[DFT-PBE] MoTi₂VO₈ in Cmm2: volume per atom = 10.8 A^3/atom
[DFT (LDA)] GeBi₂In₂Te₇ in P3̄m1: volume per atom = 30.4 A^3/atom